## diamond-cubic germanium [Fd-3m, #227], v_Ge–C_Ge, at the measured lattice, charge -2, spin 1, about Cs symmetry, nucleus: Ge with 4 Ge at 2.46 to 2.52 Å, 4.87 Å from the atom with the most spin, mean of 2 alike
DD-PBE0 on HSE06 geometries results
spin density integrated over the atom's Voronoi cell: 0.066 electrons

## cubic gallium(III) arsenide, Te_As–Ga_As, charge 0, spin 1/2, about Cs symmetry, nucleus: Ga with 3 As at 2.45 to 2.47 Å and 1 Ga at 2.56 Å, 2.56 Å from the atom with the most spin
HSE06 hybrid DFT results
spin density integrated over the atom's Voronoi cell: 0.231 electrons
PAW-sphere s spin population of the atom: 0.034 electrons
spin-up minus spin-down p occupation in the atom's PAW sphere: 0.167 electrons
d-orbital spin population in the atom's PAW sphere: 0.012 electrons

## α-aluminium oxide, v_O–Hf_Al, charge -1, spin 1, about C1 symmetry, nucleus: Hf with 5 O at 2.09 to 2.40 Å, part of the defect and with the most spin
PBEsol on HSE06 geometries results
remark: the ground state is unsure
spin density integrated over the atom's Voronoi cell: 0.912 electrons

## beta-silicon carbide, Zn_Si, 3C polytype, charge +1, spin 3/2, about Td symmetry, nucleus: Si with 4 C at 1.87 to 1.89 Å, 1.87 Å from the atom with the most spin, mean of 12 alike
DD-PBE0 on HSE06 geometries results
spin density integrated over the atom's Voronoi cell: 0.008 electrons

## HfO2 [Pca21], Mg on Hf's site next to Si on Hf's site, charge -1, spin 1/2, about C1 symmetry, nucleus: Hf with 7 O at 2.09 to 2.22 Å, 3.58 Å from the atom with the most spin
r2SCAN on HSE06 geometries results
remark: this charge is never the stable one; the electron may be partly the host's own
spin density integrated over the atom's Voronoi cell: -0.001 electrons

## HfZrO4 [Pc], Ti on Hf's site next to Y on Hf's site, polar orthorhombic phase, Hf and Zr in alternate (001) planes, charge 0, spin 1/2, about C1 symmetry, nucleus: Y with 7 O at 2.14 to 2.55 Å, part of the defect, 4.67 Å from the atom with the most spin
DD-PBE0 on HSE06 geometries results
remark: a lower, rearranged state exists
spin density integrated over the atom's Voronoi cell: 0.003 electrons

## monoclinic zirconium oxide [P21/c, #14], Ag_Zr, charge +2, spin 1/2, about C1 symmetry, nucleus: Ag with 6 O at 1.96 to 2.10 Å, part of the defect, 2.87 Å from the atom with the most spin
HSE06 hybrid DFT results
remark: a lower, rearranged state exists
spin density integrated over the atom's Voronoi cell: -0.003 electrons
spin-up minus spin-down p occupation in the atom's PAW sphere: -0.001 electrons

## rutile stannic oxide [P42/mnm, #136], Ca_Sn, charge -1, spin 1/2, about Cs symmetry, nucleus: Sn with 6 O at 2.06 to 2.08 Å, 3.58 Å from the atom with the most spin
PBEsol on HSE06 geometries results
spin density integrated over the atom's Voronoi cell: -0.001 electrons

## wurtzite aluminum nitride, W_Al, charge -1, spin 2, about Cs symmetry, nucleus: Al with 4 N at 1.85 to 1.91 Å, 3.07 Å from the atom with the most spin
PBEsol on HSE06 geometries results
remark: sensitive to the k-mesh
spin density integrated over the atom's Voronoi cell: 0.017 electrons

## silicon-I, S_Si–Ge_Si, charge +1, spin 1/2, about C3v symmetry, nucleus: Si with 4 Si at 2.35 to 2.36 Å, 5.76 Å from the atom with the most spin, mean of 3 alike
PBEsol on HSE06 geometries results
spin density integrated over the atom's Voronoi cell: 0.014 electrons

## zincblende gallium(III) phosphide [F-43m, #216], v_Ga–Si_Ga, charge 0, spin 1, about Cs symmetry, nucleus: Si with 4 P at 2.23 to 2.30 Å, part of the defect, 4.55 Å from the atom with the most spin
r2SCAN on HSE06 geometries results
spin density integrated over the atom's Voronoi cell: -0.001 electrons

## wurtzite gallium(III) nitride, Sc_Ga–Ca_Ga, charge +1, spin 1, about Cs symmetry, nucleus: Sc with 4 N at 2.02 to 2.08 Å, part of the defect, 4.84 Å from the atom with the most spin
r2SCAN on HSE06 geometries results
spin density integrated over the atom's Voronoi cell: 0.002 electrons

## hexagonal lanthanum(III) oxide [P-3m1, #164], Hf_La–Hf_La, charge -1, spin 1/2, about C1 symmetry, nucleus: La with 7 O at 2.31 to 2.79 Å, 3.84 Å from the atom with the most spin
r2SCAN on HSE06 geometries results
remark: this charge is never the stable one; the cell is far too small for this state
spin density integrated over the atom's Voronoi cell: 0.006 electrons

## zincblende indium(III) phosphide, v_In–N_P, charge -2, spin 1/2, about Cs symmetry, nucleus: P with 3 In at 2.52 to 2.53 Å, 3.99 Å from the atom with the most spin, mean of 2 alike
DD-PBE0 on HSE06 geometries results
spin density integrated over the atom's Voronoi cell: 0.028 electrons

## β-Si3N4 [P63/m], C on N's site next to Mg on Si's site, charge 0, spin 1/2, on the N site with 3 Si at a mean 1.73 Å, about C1 symmetry, nucleus: Si with 3 N at 1.71 to 1.73 Å and 1 C at 1.91 Å, 1.91 Å from the atom with the most spin, the higher in isotropic coupling's size of 2 such
PBEsol on HSE06 geometries results
spin density integrated over the atom's Voronoi cell: 0.005 electrons

## zincblende Si0.5Ge0.5, Hg_Si, an ordered alloy, charge +1, spin 3/2, about Td symmetry, nucleus: Si with 4 Ge at 2.40 Å, 6.8 Å from the atom with the most spin, mean of 12 alike, the lower in isotropic coupling's size of 2 such
r2SCAN on HSE06 geometries results
remark: the ground state is unsure; probably depends on the cell's size; sensitive to the k-mesh
spin density integrated over the atom's Voronoi cell: 0.004 electrons

## α-quartz silicon dioxide, Zr_Si–Zr_Si, charge +1, spin 1/2, about C1 symmetry, nucleus: Si with 4 O at 1.60 to 1.62 Å, 3.26 Å from the atom with the most spin
PBEsol on HSE06 geometries results
spin density integrated over the atom's Voronoi cell: 0.000 electrons